Simulation summary

pristine Cu(111), surface Cu atom (bonded to 9 Cu, and to Si of the adsorbate; level with the adsorbate-free surface's top heavy atom; Cu-Cu 2.48 to 2.55 Å, Cu-adsorbate Si 2.73 Å) beside the adsorbed product of the step SiH2Cl2 → SiH2Cl* + Cl*, 1.14 nm⁻² coverage | r²SCAN ΔSCF on r²SCAN+rVV10 geometries (remark: its lab check passed, but had no case like this; the product may have lower forms) | Cu 2p3/2 binding energy (referenced to the Fermi level, calibrated to one measured line) 932.62 eV | copper 2p3/2 core-electron binding energy shift (ΔCEBE) from the same level in the substrate -0.18 eV | ΔBE_initial(Cu 2p3/2) vs. substrate peak -0.34 eV | relaxation contribution to the Cu 2p3/2 chemical shift with respect to the substrate peak 0.16 eV